First-principles data

At the DD-RSH-CAM level, Sr on In's site in zinc-blende InP [F-43m] shows a d_min(Sr–P), q = +1 of 2.87 angstrom, a Sr dopant offset from the lattice site at q = +1 of 1.13 angstrom, a d_min(Sr–P), q = -1 of 2.76 angstrom and a Sr dopant offset from the lattice site at q = -1 of 0.24 angstrom.